DFT results

When monoclinic W$_3$NiB$_4$ in Cm, monoclinic is calculated with r2SCAN (remark: doubtful: the cell and its end members may not have kept one structure), the excess enthalpy over a mechanical mixture of Cmcm WB and Cmcm NiB is 66.18 meV per atom.